DFT results

1. amorphous indium gallium zinc oxide (In:Ga:Zn = 3:1:1 in atomic ratio) with interstitial oxygen, Fermi level at the conduction band minimum, against ½O2: HSE06 (relaxed in HSE06) (remark: a learned potential made the glass; not checked against measurements, and a related check on crystals missed) σ(E_f) over sites, q = 0 0.20 eV, σ(E_f) over sites, q = -1 0.25 eV, σ(E_f) over sites, q = -2 0.40 eV
2. a-InGaZnO4 (cooled at 3 K/ps) with interstitial H, Fermi level at the conduction band minimum, against ½H2: DD-PBE0 (remark: a learned potential made the glass; not checked against measurements) σ(E_f) over sites, q = +1 0.18 eV, site-to-site spread (1σ) in the formation energy of the -1 state with only the hydride counted for the -1 state 0.27 eV